PdY (Cmcm, no. 63) was studied in r2SCAN + Boltzmann transport (remark: this method missed its lab check), where its electrical resistivity due to phonon scattering at 373 K, current along a equals 19.5 μΩ-cm, its ρ_b(373 K), phonon-limited equals 34.3 μΩ-cm, its ρ_ph along the c axis at 373 K equals 13.8 μΩ-cm and its directionally averaged electron-phonon resistivity at 373 K equals 19.6 μΩ-cm. the aqueous cleavage of the Zr-N bond of Zr(OH)3-NH2 (a cluster model of the oxidised surface of a nitride of Zr) by HCl (3 further explicit waters, etchant at 1 mol/L, its parts already together, a path on which the metal first binds the new group) was studied in r2SCAN-D4/SMD//B3LYP-D4 (remark: this method missed its lab check; includes the metal's uptake of water; the metal may hold too few waters), where its ΔG(separated reactants → reactant complex) at 25 °C equals -131.4 kJ mol⁻¹, its Gibbs free energy change at 25 °C from the separated reactants to transition state 1 (Zr-Cl bond-forming step) equals -94.7 kJ mol⁻¹, its Gibbs free energy of the intermediate (bond intact, new non-water ligand on the metal) relative to the separated reactants at 25 °C equals -128.9 kJ mol⁻¹, its ΔG of TS2 vs. separated reactants (Zr–N cleavage, 25 °C) equals -77.7 kJ mol⁻¹ and its G(product complex) − G(separated reactants) at 25 °C equals -126.7 kJ mol⁻¹. Within LAK on r2SCAN geometries, an In atom (bonded to 5 O at 2.06 to 2.19 Å) (the higher in coupling of 2 such) in In-Ga-Zn oxide (amorphous, 4:1:1 metal atomic ratio) (pristine, quenched model 1) (remark: such values missed their lab check, which had only other elements; a learned potential made the glass) is found to have a ¹¹⁵In C_Q of 228 MHz. Within rev-vdW-DF2//r2SCAN+rVV10, C2H6 adsorbed on bare α-Al2O3(0001) (coverage 0.73 per nm², intact) is found to have a binding energy to the surface (negative if bound) of -0.42 eV. An In atom (neighbours O at 2.13, 2.14, 2.21 and 2.23 Å; nearest metal Zn at 3.04 Å; 2.05 Å from the defect) with the most spin in its sphere at an O vacancy (charge +1; the missing O was bonded to 2 In and 2 Zn; nearest metals Zn at 2.0 Å, In at 2.0 Å, In at 2.4 Å, Zn at 2.8 Å and In at 3.4 Å) in In-Ga-Zn oxide (amorphous, 2:1:3 metal atomic ratio) was studied in LAK on r2SCAN geometries (remark: not checked against measurements; a learned potential made the glass; it may ionize in a larger cell; the isotropic part lacks core polarization; this form is never the stable one in HSE06), where its Fermi contact term for ¹¹⁵In equals 4330 MHz, its smallest-magnitude principal value of the ¹¹⁵In hyperfine tensor equals 4253 MHz, its intermediate-magnitude principal value of the ¹¹⁵In hyperfine tensor equals 4258 MHz and its ¹¹⁵In A-tensor principal value (largest by absolute value) equals 4478 MHz. the interfacial hydrogen interstitial in coincidence-matched NiSi2(111)/3C-SiC(111) with Si termination on both slabs (1 solute per 1.13 nm², 9:13 surface unit cell match, twist angle 13.9°, SiC strain 2.9% and 2.9%) was studied in r²SCAN (remark: this method missed its lab check; an idealized interface, with no sites tried inside the SiC; the conductor would break within itself first; includes a transfer of charge that parted faces wouldn't have), where its Rice-Wang embrittlement energy per solute atom, signed negative for embrittlers and positive for cohesion enhancers, solute ending up on the SiC fracture surface equals -1.90 eV and its solute-induced change in the work of separation per unit area, with the solute left on the SiC fracture surface equals -0.27 J m⁻². Within LC-ωPBE-D3(BJ)/SMD//B3LYP-D4 with no outer waters, the aqueous conversion of [In(H2NSO3)(H2O)5]²⁺ (octahedral, singlet, ligand bound by 1 amide N) to [In(H2NSO3)(H2O)6]²⁺ (pentagonal bipyramidal, singlet, ligand bound by 1 amide N) (balanced by liquid water; ligand, in any protonation state: sulfamate) (remark: not checked against measurements) is found to have a ΔG⦵ at 25 °C of 26.6 kJ mol⁻¹. Within r²SCAN, C at an interstitial site (C_{i}) in Nb (Im-3m, no. 229) is found to have a point-defect relaxation volume from a 216-site supercell calculation of 8.4 Å3, a nearest defect atom–Nb distance of 2.07 Å and a Bader charge on the C point-defect atom of -1.88 e.